Simulation summary

1. C1 Ge3 Si2 Sn1 Ta1 (Cm): HISS near-Fermi-level density of states (DOS, window half-width ≈ 0.2 eV) 0.237 states/eV per atom
2. Cu-Ir-Ga compound Cu2IrGa (P4/mmm): HSE03 near-Fermi-level density of states (DOS, window half-width ≈ 0.2 eV) 0.193 states/eV per atom, Fermi velocity averaged over the Fermi surface 8.625 10⁵ m/s
3. MgRu2ZnGa2 (P-3m1): BEEF-vdW near-Fermi-level density of states (DOS, window half-width ≈ 0.2 eV) 0.498 states/eV per atom
4. Au4Ag2ZnCd (I4/mmm), +3% uniaxial strain along [110], other dimensions held: LDA (VWN) near-Fermi-level density of states (DOS, window half-width ≈ 0.2 eV) 0.300 states/eV per atom
5. Sc-Pd-Ga compound ScPdGa (P-6m2): BEEF-vdW near-Fermi-level density of states (DOS, window half-width ≈ 0.2 eV) 0.617 states/eV per atom, Fermi velocity averaged over the Fermi surface 4.233 10⁵ m/s, direction-averaged ωp 4.322 eV, in-plane Drude plasma frequency 3.912 eV, Drude ħω_p (c-axis component) 5.042 eV, ρ0λ averaged over transport directions 13.23 10⁻¹⁶ Ω m²
6. TaSi4C4Sn (P3m1): optB88-vdW near-Fermi-level density of states (DOS, window half-width ≈ 0.2 eV) 0.373 states/eV per atom
7. TaZnGaMg (I-4m2), on the lattice of TaZnGaAl: HISS near-Fermi-level density of states (DOS, window half-width ≈ 0.2 eV) 0.502 states/eV per atom, Fermi velocity averaged over the Fermi surface 5.067 10⁵ m/s
8. SrCaPtAl (R3m): mBEEF near-Fermi-level density of states (DOS, window half-width ≈ 0.2 eV) 0.707 states/eV per atom, Fermi velocity averaged over the Fermi surface 4.643 10⁵ m/s
9. Mg2ZnIn (Cmmm), on the lattice of Mg2AuIn: LDA near-Fermi-level density of states (DOS, window half-width ≈ 0.2 eV) 0.396 states/eV per atom
10. Cr-Cu compound CrCu5 (Cmmm): PBEsol+SOC (remark: not the ground state) near-Fermi-level density of states (DOS, window half-width ≈ 0.2 eV) 0.506 states/eV per atom, highest spin moment of any atom 3.198 Bohr magnetons, magnitude of the largest atomic orbital magnetic moment 0.016 Bohr magnetons
11. TiNbAu (P4/nmm), +2.4% uniaxial strain along [100]: r2SCAN+rVV10 near-Fermi-level density of states (DOS, window half-width ≈ 0.2 eV) 0.857 states/eV per atom, E_strained − E_unstrained 3.740 meV/atom, uniaxial normal stress (compression negative) 3.115 GPa
12. WVTiC3 (P-6): LDA near-Fermi-level density of states (DOS, window half-width ≈ 0.2 eV) 1.068 states/eV per atom, highest spin moment of any atom 0.000 Bohr magnetons
13. L12 MnPt3 (Pm-3m), (111) in-plane biaxial strain of +2%: LDA (VWN) near-Fermi-level density of states (DOS, window half-width ≈ 0.2 eV) 0.883 states/eV per atom, Fermi velocity averaged over the Fermi surface 3.761 10⁵ m/s, spin polarisation near the Fermi level 27.50 %, highest spin moment of any atom 3.743 Bohr magnetons; vs measured: unstrained MnPt3 (Cu3Au type, Pm-3m): ordered moment 3.64 μB (for Mn, ordered state)
14. Ta-Pt compound TaPt2 (Immm), +1.2% shear deformation between [100] and [010]: HSE06 near-Fermi-level density of states (DOS, window half-width ≈ 0.2 eV) 0.419 states/eV per atom, Fermi velocity averaged over the Fermi surface 7.419 10⁵ m/s, E_strained − E_unstrained 1.172 meV/atom, shear stress 1.976 GPa
15. Al5 N2 P2 Sb1 (R3m): optB88-vdW (remark: doubtful) near-Fermi-level density of states (DOS, window half-width ≈ 0.2 eV) 0.220 states/eV per atom
16. P2 S1 Se3 Zr4 (Pm): rVV10 (remark: doubtful) near-Fermi-level density of states (DOS, window half-width ≈ 0.2 eV) 0.378 states/eV per atom
17. AuGa (P21/m): rev-vdW-DF2 near-Fermi-level density of states (DOS, window half-width ≈ 0.2 eV) 0.277 states/eV per atom, Fermi velocity averaged over the Fermi surface 9.449 10⁵ m/s
18. Pd-Ag compound Pd2Ag3 (C2/m): HSE06 near-Fermi-level density of states (DOS, window half-width ≈ 0.2 eV) 0.216 states/eV per atom
19. Ni-Al-Ga compound NiAl4Ga (P4/mmm), constrained to the NiAl4Si lattice: TM near-Fermi-level density of states (DOS, window half-width ≈ 0.2 eV) 0.237 states/eV per atom
20. La-In-Al-Sn compound LaInAlSn (Pmmm): SCAN+rVV10 (remark: doubtful) near-Fermi-level density of states (DOS, window half-width ≈ 0.2 eV) 0.579 states/eV per atom, Fermi velocity averaged over the Fermi surface 5.855 10⁵ m/s
21. Ru-Ni-Cu compound RuNi2Cu (P-6m2), -2.25% uniaxial deformation along [1-100]: PBEsol near-Fermi-level density of states (DOS, window half-width ≈ 0.2 eV) 1.093 states/eV per atom, Fermi velocity averaged over the Fermi surface 3.141 10⁵ m/s, direction-averaged ωp 6.079 eV, ρ0λ averaged over transport directions 6.291 10⁻¹⁶ Ω m², E_strained − E_unstrained 4.733 meV/atom, uniaxial normal stress (compression negative) -6.070 GPa
22. Ca2 Ge1 Pd4 Sb2 Si1 (Amm2): PBEsol near-Fermi-level density of states (DOS, window half-width ≈ 0.2 eV) 0.449 states/eV per atom, Voigt–Reuss–Hill shear modulus 23.54 GPa, polycrystalline Young's modulus (Hill) 65.14 GPa, polycrystalline Poisson's ratio ν (Hill average) 0.384, longitudinal wave velocity of the polycrystalline aggregate 4.195 km/s, aggregate shear-wave velocity VS 1.822 km/s
23. Co-Mn compound CoMn7 (Fm-3m), constrained to the CoNi7 lattice: HSE06 near-Fermi-level density of states (DOS, window half-width ≈ 0.2 eV) 0.296 states/eV per atom, spin polarisation near the Fermi level -32.97 %, highest spin moment of any atom 3.654 Bohr magnetons
24. Co-Pt-Pd compound CoPt2Pd2 (I4mm): LDA near-Fermi-level density of states (DOS, window half-width ≈ 0.2 eV) 1.340 states/eV per atom, spin polarisation near the Fermi level -19.45 %, highest spin moment of any atom 1.923 Bohr magnetons